First-principles data

| crystal | symmetry | case | method | remark | result |
|---|---|---|---|---|---|
| orthorhombic Ga$_{3}$AlN$_{3}$P | #46 | - | PBEsol+D3(BJ) | - | theoretical E$_{g}$ 0.00 eV |
| orthorhombic Si$_{3}$N | #65 | - | r²SCAN+rVV10 | - | average volume per atom 33.0 Å³ per atom |
| monoclinic BaSr$_{3}$Au$_{4}$Pb$_{4}$ | #12 | - | WC | - | density of states within about 0.4 eV of the Fermi energy 0.548 states/eV per atom |
| Li2Ga2SiS6 | Cc | - | DFT-r2SCAN | - | v$_{t}$ (polycrystal) 2.877 km s⁻¹; elastic Debye temperature θ$_{D}$ 345.4 K |
| Pt2Co3Rh | Pmm2 | - | DFT-PBEsol | doubtful: two programs disagree under PBEsol | density of states within about 0.2 eV of the Fermi energy 1.254 states/eV per atom; degree of spin polarisation around E$_{F}$ -32.85 % |
| Y3FeIn5 | P-62m | - | SOGGA | not the ground state | total magnetic moment per atom 0.17 μ_B/atom |
| trigonal NbW$_{3}$S$_{7}$Se | #156 | under biaxial strain of +1.5% in the (0001) plane | rev-vdW-DF2 | - | average volume per atom 19.0 Å³ per atom |
| monoclinic RhZn$_{2}$Ga | #11 | under biaxial strain of +1% in the (001) plane | DFT-r2SCAN | - | longest Zn bond length in the first coordination shell 2.899 Å; strain perpendicular to the (001) plane -0.710 % |
| orthorhombic Cd$_{3}$MgS$_{3}$Se | #38 | - | DFT (LDA) | - | theoretical E$_{g}$ 1.17 eV |
| Ni3Au3Sn2 | Pm | +1.6% biaxial strain in the (001) plane | DFT-r2SCAN | - | a 5.612 Å; lattice parameter b 4.285 Å; mass per unit volume 13.19 g/cm^3; strain perpendicular to the (001) plane -2.594 % |
| InGaAs2 | R-3m | +1.5% biaxial strain in the (11-20) plane, other dimensions held | DFT-r2SCAN | - | density of states within about 0.2 eV of the Fermi energy 0.550 states/eV per atom; average Fermi velocity 7.431 10⁵ m/s; E$_{strain}$ 4.616 meV/atom; average in-plane stress (σ$_{xx}$ + σ$_{yy}$)/2 (tensile > 0) 2.342 GPa |
| hexagonal LaCuPb | #186 | - | DFT-r2SCAN | - | a 4.698 Å; lattice constant c 7.989 Å; mass per unit volume 8.909 g/cm^3; average nearest-neighbour interatomic distance 2.894 Å; shortest bond length from Cu to its first coordination sphere 2.775 Å; longest Cu bond length in the first coordination shell 3.410 Å |
| ordered TiTa0.5Nb0.5CuAl5 | I4/mmm | - | DFT-HSE06 | - | density of states within about 0.4 eV of the Fermi energy 0.465 states/eV per atom; G$_{H}$ 75.12 GPa; VRH Young's modulus 186.6 GPa; C$_{11}$ 299.4 GPa; C$_{12}$ 27.19 GPa; C$_{13}$ 54.64 GPa |
| TaTi2S2Se4 | Cm | - | DFT-r2SCAN | - | density of states within about 0.2 eV of the Fermi energy 0.424 states/eV per atom |
| rhombohedral Cd$_{2}$STe | #160 | - | DFT-PBEsol | - | average volume per atom 29.3 Å³ per atom |
| rhombohedral RbIBr$_{2}$ | #166 | -1.2% uniaxial strain parallel to [0001] | GLLB-SC | doubtful | hole effective mass (harmonic mean over directions) 2.404 m_e |